Calculated properties

[r2SCAN] Al₆As₃GaP₄ in No. 160, +0.8% biaxial strain in the (0001) plane: harmonic mean of the directional hole effective masses = 0.318 m0, elastic strain energy = 1.590 meV atom⁻¹, ⟨σ∥⟩ (tension positive) = 1.487 GPa
[PBEsol] intermetallic TaFe₆Zn in No. 123: V/N = 12 Å3/atom
[r2SCAN] GeSi₆SnSr₄Zn₈ in No. 121, at 5 GPa: cell length a = 5.993 Å, c-axis length = 20.77 Å, ρ = 5.492 g/cm3, average nearest-neighbor distance = 2.604 Å, shortest bond length from Zn to its first coordination sphere = 2.374 Å, distance from Zn to its farthest first-shell neighbor = 2.646 Å
[r2SCAN] intermetallic Mg₂Fe₃Al in No. 166 (remark: doubtful): V/N = 15 Å3/atom
[PBEsol] intermetallic Ca₈Pt in No. 225: minimum optical phonon frequency ω_min at the Γ point (imaginary modes negative) = 65.58 cm⁻¹
[r2SCAN+SOC] hcp Gd: electronic density of states near the Fermi level (within about 0.2 eV) = 0.623 states/eV per atom, largest atomic spin magnetic moment = 7.074 μB, maximum magnitude of the site-projected orbital moment = 0.025 μB [measured: ordered moment = 6.44 μB (single crystal, for Gd, local 4f moment by spin density integration, below saturation at unstated measurement temperature, excludes conduction electron polarization, polarized neutron diffraction)]
[DSH] C₁₄H₈ClNO₂ in No. 19: calculated lowest direct band-gap energy E_dir = 4.132 eV
[HSE06] Sr4Hf3RuO12 in P4/mmm, on the lattice of Ba4Hf3RuO12: largest atomic spin magnetic moment = 1.663 μB